Compound, Symmetry, Functional, Remark, V/N [Å³ per atom]
Co₃HgZn₂Zr₃, "Amm2, #38", HSE06, doubtful: the cell isn't fully relaxed, 17